DFT results

PBEsol ΔSCF on r2SCAN+rVV10 geometries predicts that an F atom (bonded to B; one of 2 alike) of intact adsorbed BF3 on 0.5 ML O(3-fold hollow)/Mo(110)-(2×1) (coverage 0.89 per nm²) (remark: its lab check passed, but had no case like this) has a F 1s core-electron binding energy (CEBE) from EF on a scale anchored to one measured line of 685.73 eV.
rev-vdW-DF2//r2SCAN+rVV10 predicts that methylsilane adsorbed on OH-terminated amorphous Al2O3 (7.2 OH nm⁻²) (1.11 nm² cell) (remark: not checked against measurements; includes a surface proton's move; one patch of a glass that a learned potential made; the slab has a lower form) has a molecular adsorption energy, E(surface + molecule) − E(surface) − E(molecule) of -0.45 eV.
harmonic transition-state theory on r2SCAN+rVV10//rev-vdW-DF2 predicts that CH3C(O)2CHC(C)O* → CH3C(CH)(O)O* + CCO* on Ru(10-11) (remark: the same calculation in rev-vdW-DF2 missed its lab check on barriers) has a log10 of the rate constant of the forward reaction in s⁻¹ at 200 °C of 0.5, a log10 of the rate constant of the forward reaction in s⁻¹ at 300 °C of 2.9, a log10 of the rate constant of the forward reaction in s⁻¹ at 400 °C of 4.6 and a log10(k_rev/s⁻¹) at 300 °C, per site at unit coverages of 0.3.
scalar-relativistic LDA predicts that an isolated pair of neutral Ga and Bi atoms (lowest electronic state found, relative to the separate atoms) (remark: not checked against measurements) has an interaction energy ΔE_int at 0.35 Å of 8898.3 eV, an interaction energy ΔE_int at 0.4 Å of 6139.1 eV, an interaction energy ΔE_int at 0.45 Å of 4346.0 eV, an interaction energy ΔE_int at 0.5 Å of 3104.8 eV, an interaction energy ΔE_int at 0.6 Å of 1645.8 eV and an interaction energy ΔE_int at 0.7 Å of 939.2 eV.
DFT (r2SCAN) predicts that an O atom (bonded to 3 Ga; 3.34 Å from the defect) at interstitial H (charge +1; as a hydroxyl; nearest metals Ga at 2.4 Å, Ga at 2.4 Å, Ga at 2.7 Å, Ga at 2.7 Å and Ga at 2.7 Å) in amorphous Ga2O3 (remark: not checked against measurements; a learned potential made the glass; without the cell's charged background, about 0.2 eV higher per unit of positive charge; with the core hole its sign may differ) has an initial-state ΔBE(O 1s) vs. the O mean in the defect-free film of 0.38 eV and an initial-state O 1s core-level binding energy shift relative to the same atom in the defect-free structure of 0.40 eV.
DFT (r2SCAN) gives an O atom (bonded to 1 Ga and 3 Zn; 3.41 Å from the defect) at interstitial H (charge -1; as a hydroxyl; nearest metals Zn at 2.3 Å, Ga at 2.4 Å, Zn at 2.6 Å, Ga at 2.7 Å and Zn at 2.7 Å) in InGaZnO4 with an amorphous structure (remark: such values missed their lab check; a learned potential made the glass; the structure isn't a minimum in HSE06; it may ionize in a larger cell; metals trap two of the electrons, and in HSE06 such forms are almost never as stable as charge +1; includes a lasting rearrangement of the glass) a ¹⁷O C_Q of 2.87 MHz and an EFG asymmetry parameter η of 0.27.
r2SCAN on r2SCAN+rVV10 geometries predicts that a B atom (bonded to 4 H and B, and to 2 Ni of the surface) of intact adsorbed B2H6 on bare Pnma-NiSi(010) (shortest cell edge along b) (coverage 0.89 per nm²) (remark: the thin slab distorts; the surface is metastable, as it has a lower form; at best metastable, as a reacted form is lower; a bond of the surface opens) has an atoms-in-molecules (AIM) charge on B in the ground state of 1.51 e, a B Bader charge (core-hole state, incl. hole charge) of -0.26 e and a core-hole-induced increase in the adsorbate's Bader electron count (overestimates CT) of 0.92.
DFT (LDA) gives a rutile TiO2 supercell (16 formula units) containing 1 interstitial H plus 1 Al substituting for Ti (lowest arrangement found, stress-free, space group P1, the ideal rutile cell's axes a ≤ b) (remark: not checked against measurements; the rutile cell can't hold a distortion that may lower it) a cell parameter a of 4.506 angstrom, a b-axis length of 4.592 angstrom, a c lattice parameter of 2.916 angstrom, a V per formula unit of 30.17 Å3 and a largest cell-angle deviation Δθ_max from 90° of 0.4 °.
DFT (r2SCAN) predicts that H interstitial in 2:1:3 (In:Ga:Zn) amorphous In-Ga-Zn oxide (charge -1, with H bonded to Zn at 1.61 Å, Zn at 1.86 Å, Zn at 2.12 Å, and 2.37 Å from the nearest O) (remark: a learned potential made the glass; this method's wavenumbers just missed their lab check) has a harmonic ν_max of H of 1558 cm⁻¹ and a QTAIM charge of H of -0.42 e.
r2SCAN+rVV10//rev-vdW-DF2 predicts that the conversion of surface-bound Al(CH3)3 and RhCl3 into surface-bound Al(CH3)3Cl and RhCl2 on Rh(111) (remark: the same calculation in rev-vdW-DF2 missed its lab check; close to its periodic image, so may depend on the cell's size; only an estimate, as no saddle converged; the slab's lower magnetic state isn't used; further bonds break past the saddle; the top lies below the separated reactants or products) has a barrier height from the separately adsorbed reactants of 0.56 eV.
B2GP-PLYP-D3(BJ)//ωB97X-D3(BJ) predicts that dissociative ionization of gas-phase RuHF by electron impact to give RuH⁺ + F + 2e⁻ (remark: not checked against measurements; a ground state's spin is unsure) has a 0 K thermochemical threshold energy of 12.56 eV.
harmonic transition-state theory on RPBE//rev-vdW-DF2 predicts that Al(acac)I* → AlI* + acac* on the Al/Sc-terminated Al3Sc(111) surface (acac: acetylacetonate) (remark: DFT didn't follow the whole path) has a log10 of the rate constant of the forward reaction in s⁻¹ at 200 °C of 4.7, a log10 of the rate constant of the forward reaction in s⁻¹ at 300 °C of 6.4, a log10 of the rate constant of the forward reaction in s⁻¹ at 400 °C of 7.6 and a log10(k_rev/s⁻¹) at 300 °C, per site at unit coverages of 3.1.
optB88-vdW//rev-vdW-DF2 predicts that AlH3 in R-3c (remark: not checked against measurements) has a ΔfH at T = 298 K, harmonic, referenced to Al(s) + H2(g) at p(H2) = 1 bar of -0.092 eV per atom.
DFT (r2SCAN) predicts that Fe replacing Nb at the coherent twin interface with (112) twin plane in cubic Nb in #229 (after sliding sideways from the ideal structure) (remark: not checked against measurements) has a ΔE_seg (site adjacent to the fault plane, nearest position, negative = segregation favored) of -0.019 eV.
r2SCAN+rVV10 gives hydroxylated rutile SnO2(110), with 4.7 terminal OH and 4.7 bridging OH per nm², after adsorbing 0.8 HF per nm² (1.29 nm² cell) (remark: from a provisional projection; sensitive to the slab's thickness) a mean ICOHP of the intact Sn–O back bonds before modification, for surface Sn bonded to 1 F of the added atoms of -4.54 eV and a post-modification mean ICOHP of surviving back bonds to O at surface Sn bonded to 1 added F of -4.68 eV.
HSE06-D3(BJ)//r2SCAN+rVV10 predicts that the reaction Ru(tmm)(CO)3 → RuC7H6O3* (in which the surface's Si-N bond parts; Ru(tmm)(CO)3 = tricarbonyl(trimethylenemethane)ruthenium) on amorphous Si3N4 with 4.3 F and 4.3 NH per nm² (1.16 nm² cell) (remark: not checked against measurements; its edge-sharing tetrahedra may be unusually reactive; one patch of a glass that a learned potential made; the slab has a lower form) has a ΔE, separated reactants → adsorbed products of -0.29 eV.
LC-ωPBE-D3(BJ)/SMD//B3LYP-D4 with no outer waters gives the aqueous conversion of [Ta(NO2)(OH)4(H2O)] (distorted octahedral, singlet, ligand bound by 1 O) to [Ta(NO2)(OH)4] (octahedral, singlet, ligand bound by 2 O) (balanced by liquid water; ligand, in any protonation state: nitrite) (remark: not checked against measurements) a ΔG° at 25 °C of 8.6 kJ mol⁻¹.
r2SCAN + Boltzmann transport with a constant mean free path gives K2Mg5Sn3 in I4/mmm (r2SCAN structure) (remark: not checked against measurements) a transverse orbital magnetoresistance ratio averaged over three axes for field times mean free path of 100 T nm of 6.3 %, a transverse orbital magnetoresistance ratio averaged over three axes for field times mean free path of 1000 T nm of 140 %, an orbital LMR at B × MFP = 100 T nm (mean of three axes) of 2.4 % and an orbital LMR at B × MFP = 1000 T nm (mean of three axes) of 23 %.
PBE0-D3(BJ) predicts that gaseous [MgI2]2 has a molecular dipole of 0.01 D, a HOMO eigenvalue of -7.48 eV, a calculated energy difference between the LUMO and the HOMO of 5.71 eV, a ZPE of 11.1 kJ mol⁻¹, a S°(298 K) of 469 J/(mol K) and a harmonic vibrational frequency of the most intense IR band of 379 cm⁻¹.
RPBE//r2SCAN+rVV10 gives the reaction Ni* + 2 Cl* + Htfac(g) → Ni vacancy + NiCl(tfac)(g) + HCl(g) (tfac = trifluoroacetylacetonate) at a top Ni atom (originally bonded to 5 Cl) on NiCl2(10-14) (1.44 nm² cell) (remark: r2SCAN+rVV10 missed its lab check on which materials etch) an overall reaction energy, normalised to the number of atoms removed of 1.44 eV.
r2SCAN+rVV10 predicts that the etch reaction HfF4(s) + Htfac(g) → HfF3(tfac)(g) + HF(g) (tfac = trifluoroacetylacetonate) of bulk solid HfF4 in C2/c has an overall reaction energy, normalised to the number of atoms removed of 2.54 eV.
r2SCAN+rVV10//rev-vdW-DF2 predicts that the decomposition of adsorbed Al(CH3CH(CH2)CH3)3Cl to adsorbed Al(CH3CH(CH2)CH3)2Cl and adsorbed CH3CH(CH2)CH3 on RuAl(100) with Al termination (remark: this method puts whole depositions too far uphill) has an energy change of the surface reaction, each species adsorbed on its own of -0.44 eV.
DFT-PBEsol predicts that polar orthorhombic (Pca21) Hf0.5Zr0.5O2 with Er on 6.25% of the cation sites and compensating vacancies on 1.56% of the O sites ((001) film at 0% biaxial strain, one quasi-random Hf15Zr15Er2O63 cell, single domain, axis 1 the long one and 3 along the polarization as counted from fluorite) (remark: not checked against measurements) has a piezoelectric stress constant e33 of -1.30 C/m2, a piezoelectric stress constant e31 of -1.22 C/m2, a piezoelectric stress constant e32 of -1.46 C/m2, a piezoelectric stress constant e15 of -0.18 C/m2 and a piezoelectric stress constant e24 of 0.69 C/m2.
PBE0-D3(BJ)//ωB97X-D3(BJ) gives the gas-phase ion-pair dissociation e⁻ + TaI5 → TaI4⁺ + I⁻ + e⁻ (remark: not checked against measurements) a 0 K thermochemical threshold energy of 5.69 eV.
r2SCAN+rVV10 predicts that SiH3(NiPr2) adsorbed on 4H-SiC(0001), with one OH on each top Si atom (coverage 1.02 per nm², intact) (remark: an idealized termination) has a deformation energy of the surface of 0.01 eV, an adsorbate contribution to the deformation energy of 0.01 eV, an interaction energy of the deformed adsorbate and surface of -0.56 eV and a nonlocal dispersion contribution to the adsorption energy of -0.42 eV.
r2SCAN-D4//ωB97X-D3(BJ) gives the gas-phase dissociative electron attachment e⁻ + NiH2 → NiH⁻ + H (remark: not checked against measurements; a ground state's spin is unsure) a 0 K thermochemical threshold energy of 1.61 eV.
ωB97M-V/SMD//B3LYP-D4 with 12 explicit outer waters gives the acid dissociation [In(C6H5O7)(H2O)4] ⇌ [In(C6H5O7)(OH)(H2O)2]⁻ + H2O + H⁺ in aqueous solution (ligand, in any protonation state: citrate) (remark: this method missed its lab check; the method's mean absolute error on like measurements is 1.6 log units) a −log₁₀ Ka (T = 25 °C) of 3.7 and a ΔrG° at 25 °C of 21.3 kJ mol⁻¹.
r2SCAN+rVV10 gives one N2 molecule in amorphous SiO2 of ordinary density, built by bond switching (at one cell's bottleneck, in a ring of 8 Si and 8 O atoms, centred 2.03 Å from the nearest atom of the undisturbed glass, closest contact N to O 2.52 Å, at the transition state) (remark: the glass is a bond-switching model; the top is approximate, as no saddle converged) a molecular Bader charge of -0.02 e, a separation of the bonded atoms in the molecule of 1.112 angstrom, a maximum atomic displacement of the glass of 0.54 angstrom and a glass strain energy of 0.53 eV.
r2SCAN with semicore states gives an O atom (bonded to 2 In and 2 Zn at 2.01 to 2.59 Å) in In-Ga-Zn oxide (amorphous, 5:1:6 metal atomic ratio) (defect-free, quenched sample 2) (remark: such values missed their lab check; a learned potential made the glass) a ¹⁷O C_Q of 2.88 MHz.
r2SCAN+rVV10 gives the etch step (*Si)3SiCl + MeOH(g) → (*Si)3Si(OCH3) + HCl(g) (MeOH replacing Cl) on Si(111), with one Cl on each top Si atom (1.15 nm² cell) an out-of-plane dipole change per cell at the transition state (relative to the surface before reaction, positive outwards) of 0.29 e Å, a Hirshfeld charge on the reacting Si atom at the transition state of 0.15 e, a Hirshfeld charge on the reacting Cl atom at the transition state of -0.18 e, a Hirshfeld charge on the reacting O atom at the transition state of -0.11 e, a Hirshfeld charge on the reacting H atom at the transition state of 0.10 e and a change in perpendicular dipole moment per cell from the starting surface to the end of the step (positive towards the vacuum, any evolved gas removed) of 0.18 e Å.
RPBE on rescaled r2SCAN geometries predicts that a freestanding [110]-oriented nanowire, 1.02 nm in diameter, of cubic NiSi2 in #225 (24 atoms per repeat, as Ni8Si16) has a DOS at EF of 0.269 states/(eV atom).
ωB97X-D3(BJ) gives gaseous SiH4 (name: silane) a zero-point energy of 0.857 eV, a lowest normal-mode frequency (harmonic) of 932 cm⁻¹ and a highest harmonic frequency of 2265 cm⁻¹.